Simulation summary

TiV2 (space group No. 139) / r²SCAN (remark: 47% if the elements aren't told apart) / surface area fraction of the dominant form on the equilibrium crystal shape 35 %
Ac2SnTe (space group I41/amd) / r²SCAN (remark: 85% if the elements aren't told apart) / surface area fraction of the dominant form on the equilibrium crystal shape 57 %
Fe2Co3Ga (space group P-3m1) / r²SCAN (remark: 58% if the elements aren't told apart) / surface area fraction of the dominant form on the equilibrium crystal shape 30 %
Li6AuIn (space group No. 166) / r2SCAN+rVV10 (remark: 55% if the elements aren't told apart) / surface area fraction of the dominant form on the equilibrium crystal shape 44 %
Ac2BiTe (space group Pmmn) / r²SCAN (remark: 97% if the elements aren't told apart) / surface area fraction of the dominant form on the equilibrium crystal shape 63 %
Ta2NbC3 (space group No. 71) / r²SCAN (remark: 100% if the elements aren't told apart) / surface area fraction of the dominant form on the equilibrium crystal shape 66 %
Ti2VC3 (space group No. 71) / r²SCAN (remark: 100% if the elements aren't told apart) / surface area fraction of the dominant form on the equilibrium crystal shape 67 %
SbTeSe4 (space group P-1) / r2SCAN+rVV10 / surface area fraction of the dominant form on the equilibrium crystal shape 45 % / degree of flatness of the equilibrium particle shape 1.54 / degree of sphericity of the equilibrium crystal habit 0.84
Nb2Te3 (space group No. 12) / r²SCAN / surface area fraction of the dominant form on the equilibrium crystal shape 80 % / degree of flatness of the equilibrium particle shape 8.38 / crystal elongation from the Wulff construction 1.05
Sc4TiN5 (space group No. 71) / GGA-PBEsol (remark: 100% if the elements aren't told apart) / surface area fraction of the dominant form on the equilibrium crystal shape 66 %
Cu7GaAl4 (space group No. 2) / r²SCAN (remark: 31% if the elements aren't told apart) / surface area fraction of the dominant form on the equilibrium crystal shape 24 %
HfZr2N (space group No. 20) / r²SCAN (remark: 59% if the elements aren't told apart) / surface area fraction of the dominant form on the equilibrium crystal shape 40 %
ScTi4N5 (space group Immm) / r²SCAN (remark: 100% if the elements aren't told apart) / surface area fraction of the dominant form on the equilibrium crystal shape 67 %
copper germanium telluride (space group No. 44) / r2SCAN+rVV10 (remark: 50% if the elements aren't told apart) / surface area fraction of the dominant form on the equilibrium crystal shape 31 %
Hf3MoZn2 (space group No. 65) / r²SCAN (remark: 51% if the elements aren't told apart) / surface area fraction of the dominant form on the equilibrium crystal shape 29 %
Fe4AlGe (space group No. 12) / r²SCAN (remark: 43% if the elements aren't told apart) / surface area fraction of the dominant form on the equilibrium crystal shape 27 %
Sc6As5Se (space group No. 12) / r²SCAN (remark: 100% if the elements aren't told apart) / surface area fraction of the dominant form on the equilibrium crystal shape 67 %
Sc6CN2 (space group C2/m) / r²SCAN (remark: 86% if the elements aren't told apart) / surface area fraction of the dominant form on the equilibrium crystal shape 57 %
Li2Mn3I8 (space group No. 166) / r2SCAN+rVV10 / surface area fraction of the dominant form on the equilibrium crystal shape 46 % / degree of flatness of the equilibrium particle shape 2.13 / crystal elongation from the Wulff construction 1
Mg2ZnTe3 (space group Cc) / r2SCAN+rVV10 / surface area fraction of the dominant form on the equilibrium crystal shape 33 % / degree of sphericity of the equilibrium crystal habit 0.90
Sc5GaS4 (space group I4/m) / r²SCAN (remark: 95% if the elements aren't told apart) / surface area fraction of the dominant form on the equilibrium crystal shape 60 %
ordered In0.5Al0.5Bi (space group No. 122) / r2SCAN+rVV10 (remark: 72% if the elements aren't told apart) / surface area fraction of the dominant form on the equilibrium crystal shape 48 %
Ni7Zn2Ga3 (space group Fmmm) / r²SCAN (remark: 75% if the elements aren't told apart) / surface area fraction of the dominant form on the equilibrium crystal shape 42 %
AgZn3GaS5 (space group No. 1) / r2SCAN+rVV10 / surface area fraction of the dominant form on the equilibrium crystal shape 20 %
VFe6Ge (space group No. 123) / r²SCAN (remark: 40% if the elements aren't told apart) / surface area fraction of the dominant form on the equilibrium crystal shape 21.4 %
CuGe2As3 (space group No. 9) / r2SCAN+rVV10 (remark: 30% if the elements aren't told apart) / surface area fraction of the dominant form on the equilibrium crystal shape 14 %
MnFeCo2 (space group No. 123) / r²SCAN (remark: 33% if the elements aren't told apart) / surface area fraction of the dominant form on the equilibrium crystal shape 22 %
Cu2HgSnTe2Se2 (space group C2) / r2SCAN+rVV10 (remark: 29% if the elements aren't told apart) / surface area fraction of the dominant form on the equilibrium crystal shape 18 %
Hf5NbSi4 (space group P4/m) / r²SCAN (remark: 34% if the elements aren't told apart) / surface area fraction of the dominant form on the equilibrium crystal shape 19.2 %
Fe6CoGe (space group No. 166) / r²SCAN (remark: 48% if the elements aren't told apart) / surface area fraction of the dominant form on the equilibrium crystal shape 25 %
Sc3SnTe2 (space group Immm) / r2SCAN+rVV10 (remark: 81% if the elements aren't told apart) / surface area fraction of the dominant form on the equilibrium crystal shape 47 %
Nd4As3S (space group No. 139) / r2SCAN+rVV10 (remark: 100% if the elements aren't told apart) / surface area fraction of the dominant form on the equilibrium crystal shape 67 %